* low-density a-InGaZnO4 (ρ = 5.24 g/cm³), O atom (neighbours Ga at 1.80 Å (which has 4 O), Zn at 1.96 Å (2 O), In at 2.07 Å (6 O); 2.76 Å from the defect) at an O vacancy with one H 2.4 Å away (charge -1; as H on metal; the missing O was bonded to 1 Ga and 2 Zn; the metals nearest to the vacant site are Zn at 1.5 Å, Ga at 1.6 Å, Zn at 1.6 Å, Zn at 3.5 Å and Ga at 3.6 Å): LAK on r2SCAN geometries (remark: such values missed their lab check; a learned potential made the glass; metals trap two of the electrons, and in HSE06 such forms are almost never as stable as charge +1) ¹⁷O QCC (C_Q) 4.56 MHz, η (EFG) 0.65
* amorphous In-Ga oxide (In:Ga = 1:5), O atom (bonded to 3 Ga at 1.85 to 1.93 Å), defect-free, quenched sample 6: DFT-r2SCAN (remark: such values missed their lab check; a learned potential made the glass) ¹⁷O QCC (C_Q) 5.48 MHz, η (EFG) 0.35
* amorphous Ga2O3, O atom (bonded to 3 Ga at 1.86 to 2.02 Å) (the lower in coupling of 2 such), defect-free, quenched sample 6: HSE06 on r2SCAN geometries (remark: such values missed their lab check; a learned potential made the glass) ¹⁷O QCC (C_Q) 5.28 MHz
* amorphous gallium-zinc oxide (2:1 Ga:Zn), O atom (bonded to 2 Ga and 1 Zn at 1.84 to 2.07 Å), non-defective cell, melt-quench realization 8: HSE06 on r2SCAN geometries (remark: such values missed their lab check; a learned potential made the glass; the sign means little, as η is near 1) ¹⁷O QCC (C_Q) -5.10 MHz
* amorphous In-Zn oxide (In:Zn = 2:1), O atom (bonded to 2 In and 2 Zn; 2.70 Å from the defect) at interstitial H (charge -1; as a hydroxyl; nearest metals Zn at 2.4 Å, In at 2.5 Å, Zn at 2.6 Å, In at 2.8 Å and In at 3.1 Å): LAK on r2SCAN geometries (remark: such values missed their lab check; a learned potential made the glass; metals trap two of the electrons, and in HSE06 such forms are almost never as stable as charge +1; includes a lasting rearrangement of the glass) ¹⁷O QCC (C_Q) 1.78 MHz
* amorphous indium-zinc oxide (1:2 In:Zn), O atom (bonded to 4 Zn; 3.31 Å from the defect) at an O vacancy (charge 0; the missing O was bonded to 5 Zn; nearest metals Zn at 1.7 Å, Zn at 1.8 Å, Zn at 2.0 Å, Zn at 2.1 Å and Zn at 2.5 Å): HSE06 on r2SCAN geometries (remark: such values missed their lab check; a learned potential made the glass; it may ionize in a larger cell) ¹⁷O QCC (C_Q) 2.52 MHz
* amorphous In-Ga-Zn oxide (In:Ga:Zn = 2:1:3), O atom (bonded to 2 In and 1 Zn at 1.92 to 2.11 Å), defect-free, quenched sample 3: DFT-r2SCAN (remark: such values missed their lab check; a learned potential made the glass) ¹⁷O QCC (C_Q) 5.59 MHz, η (EFG) 0.34
* In-Ga-Zn oxide (amorphous, 1:2:1 metal atomic ratio), O atom (bonded to 2 Ga and 1 Zn at 1.88 to 1.95 Å), non-defective cell, melt-quench realization 7: HSE06 on r2SCAN geometries (remark: such values missed their lab check; a learned potential made the glass) ¹⁷O QCC (C_Q) 5.70 MHz
* amorphous In-Ga-Zn oxide (In:Ga:Zn = 1:3:6), O atom (bonded to 1 Ga and 2 Zn; 3.36 Å from the defect) at an O vacancy (charge 0; the missing O was bonded to 4 Zn; nearest metals Zn at 1.6 Å, Zn at 1.8 Å, Zn at 1.9 Å, Zn at 2.6 Å and Ga at 3.5 Å): HSE06 on r2SCAN geometries (remark: such values missed their lab check; a learned potential made the glass) ¹⁷O QCC (C_Q) 5.11 MHz
* amorphous gallium-zinc oxide (1:1 Ga:Zn), O atom (bonded to 2 Ga and 1 Zn; to 2 Ga and 2 Zn without the defect; 3.40 Å from the defect) at interstitial H (charge -1; as H on metal; nearest metals Zn at 1.6 Å, Zn at 2.2 Å, Zn at 2.4 Å, Zn at 2.8 Å and Ga at 2.8 Å): DFT-r2SCAN (remark: such values missed their lab check; a learned potential made the glass; usually not the lowest form at this charge; includes a lasting rearrangement of the glass) ¹⁷O QCC (C_Q) 4.40 MHz, η (EFG) 0.46
* amorphous indium-zinc oxide (5:1 In:Zn), O atom (bonded to 3 In and 1 Zn; 3.67 Å from the defect) at an O vacancy holding one H (charge +1; as H on metal; the missing O was bonded to 3 In; nearest metals In at 1.9 Å, In at 2.0 Å, In at 2.1 Å, Zn at 3.5 Å and In at 3.5 Å): LAK on r2SCAN geometries (remark: such values missed their lab check; a learned potential made the glass) ¹⁷O QCC (C_Q) 1.98 MHz
* In-Ga-Zn oxide (amorphous, 3:2:1 metal atomic ratio), O atom (bonded to 2 In and 1 Ga at 1.82 to 2.36 Å), non-defective cell, melt-quench realization 7: HSE06 on r2SCAN geometries (remark: such values missed their lab check; a learned potential made the glass) ¹⁷O QCC (C_Q) 6.12 MHz
* amorphous indium-gallium oxide (1:1 In:Ga), O atom (bonded to 4 In; 2.79 Å from the defect) at interstitial H (charge +1; as a hydroxyl; nearest metals Ga at 2.4 Å, Ga at 2.7 Å, In at 2.8 Å, In at 2.8 Å and In at 2.8 Å): DFT-r2SCAN (remark: such values missed their lab check; a learned potential made the glass) ¹⁷O QCC (C_Q) 1.30 MHz, η (EFG) 0.67
* In-Ga-Zn oxide (amorphous, 10:1:1 metal atomic ratio), O atom (bonded to 3 In; 2.74 Å from the defect) at an O vacancy holding one H (charge -1; as H on metal; the missing O was bonded to 4 In; nearest metals In at 2.0 Å, In at 2.0 Å, In at 2.5 Å, In at 2.5 Å and Zn at 3.4 Å): HSE06 on r2SCAN geometries (remark: such values missed their lab check; a learned potential made the glass; it may ionize in a larger cell; metals trap two of the electrons, and in HSE06 such forms are almost never as stable as charge +1) ¹⁷O QCC (C_Q) 4.95 MHz
* In-Ga-Zn oxide (amorphous, 1:4:1 metal atomic ratio), O atom (bonded to 1 In and 2 Ga; 3.43 Å from the defect) at an O vacancy holding one H (charge -1; as H on metal; the missing O was bonded to 2 Ga and 1 Zn; nearest metals Ga at 1.5 Å, Ga at 1.5 Å, Zn at 2.1 Å, Zn at 3.5 Å and Zn at 3.6 Å): DFT-r2SCAN (remark: such values missed their lab check; a learned potential made the glass; metals trap two of the electrons, and in HSE06 such forms are almost never as stable as charge +1) ¹⁷O QCC (C_Q) 4.88 MHz, η (EFG) 0.59
* In-Ga-Zn oxide (amorphous, 1:3:2 metal atomic ratio), O atom (bonded to 1 In, 1 Ga and 1 Zn; to 1 In, 2 Ga and 1 Zn without the defect; 1.39 Å from the defect) at an O vacancy (charge +2; the missing O was bonded to 1 In, 2 Ga and 1 Zn; nearest metals In at 2.0 Å, Ga at 2.3 Å, Zn at 2.4 Å, Ga at 2.4 Å and In at 2.7 Å): LAK on r2SCAN geometries (remark: such values missed their lab check; a learned potential made the glass; includes a lasting rearrangement of the glass) ¹⁷O QCC (C_Q) 4.24 MHz